Calculated properties

K2HfCl2I4 (C2/m), +2.4% uniaxial strain along [001] | evGW@r2SCAN | computed bandgap: 5.09 eV